First-principles data

[r2SCAN meta-GGA] MoC (I41md): shear modulus = 258 GPa, Young's modulus = 627 GPa
[r2SCAN meta-GGA] CdZnMo2N4 (#164): shear modulus = 101 GPa, Young's modulus = 267 GPa
[r2SCAN meta-GGA] YScTe2Se2 (#2): shear modulus = 25 GPa, Young's modulus = 63 GPa
[r2SCAN meta-GGA] TcMn3B4 (#36): shear modulus = 175 GPa, Young's modulus = 423 GPa